DFT results

We ran PET-OMat-S (machine-learned potential) on Mn3Co4Pd in P-4m2 and found that its elastic constant C44 is 98.85 GPa, its Poisson's ratio (Hill average) is 0.277, its longitudinal speed of sound in a polycrystal is 5.378 km/s, its transverse speed of sound in a polycrystal is 2.985 km/s and its elastic Debye temperature is 433.5 K.

We ran MS0 on NiPd3 in Cmmm (on the lattice of PtPd3) and found that its net moment is 0.54 μB per atom.

We ran PET-OMAD-S (machine-learned potential) on Rh3ReAs4 in Pm (+2% biaxial strain in the (001) plane) and found that its energy relative to the unstrained cell is 9.475 meV/atom and its mean in-plane stress, positive in tension is 4.844 GPa.

We ran PBEsol on rhombohedral AsMg2O6Y in R3 and found that its volume is 10.9 Å³ per atom.

When rhombohedral HfO3Zn in R-3 is calculated with WC, the mean electron mass is 0.39 electron masses.

When orthorhombic Cl3FFeTl2 in Immm is calculated with PBEsol+DMFT (remark: not the ground state), the largest lasting moment of a d shell in the paramagnet is 3.887 μB and the largest instantaneous moment of a d shell is 3.902 μB.

We ran SevenNet-l3i5 (machine-learned potential) on tetragonal Pt2Si2TiZr in P-4m2 and found that its elastic constant C44 is 39.61 GPa, its Poisson's ratio (Hill average) is 0.386, its longitudinal speed of sound in a polycrystal is 4.736 km/s, its transverse speed of sound in a polycrystal is 2.038 km/s and its elastic Debye temperature is 260.4 K.

We ran r2SCAN on cubic As2Ir2O7 in Fd-3m and found that its density of states within about 0.4 eV of the Fermi level is 0.322 states/eV per atom.

We ran HSE06 on monoclinic Hg6PbSe8Zn in Pm (remark: doubtful: it includes the strain energy of another functional's geometry) and found that its energy of formation is -0.36 eV per atom.

When monoclinic Au3Co3Sn2 in Pm (uniaxially strained by +1% along [010]) is calculated with HSE12s, the computed band gap is 0.00 eV.

We ran SevenNet-l3i5 (machine-learned potential) on orthorhombic NdNi4Sn in Cmmm and found that its lowest optical phonon at the zone centre (negative if imaginary) is 79.08 cm⁻¹.

We ran SevenNet-0 (machine-learned potential) on KCaTa2O6 in Cmmm and found that its volume is 13.0 Å³ per atom.

We ran PBEsol on orthorhombic Ca2Ga4Sr in Immm and found that its density of states within about 0.2 eV of the Fermi level is 0.611 states/eV per atom.

We ran MN12-L on orthorhombic Ag3NbS2Se2 in Cmm2 and found that its computed band gap is 1.50 eV.

When orthorhombic Co2FeMnNi4 in Pmm2 (-4.5% (001) biaxial strain) is calculated with r2SCAN, the density of states within about 0.2 eV of the Fermi level is 0.563 states/eV per atom, the spin polarisation near the Fermi level is -46.25 %, the largest spin moment on one atom is 3.541 μB, the energy relative to the unstrained cell is 33.13 meV/atom and the mean in-plane stress, positive in tension is -13.47 GPa.

We ran HSE06 on tetragonal AlZn2Zr5 in I4/mmm and found that its volume is 19.8 Å³ per atom.